Computed values

DFT (LDA) gives CdI2-type CoI2 a spin moment of Co of 0.83 μB.

In experiments on HgTe (F-43m), the formation enthalpy is -33.9 kJ/mol, or -0.176 eV/atom (298 K). B3LYP gives zinc blende HgTe a formation energy of -0.16 eV per atom.